DFT results

GaAlN2 in P3m1, no. 156, at 0.5 GPa; PET-OMat-S (machine-learned potential); wavenumber of the lowest-lying optical phonon at the Brillouin zone centre (negative if imaginary) 184.2 cm-1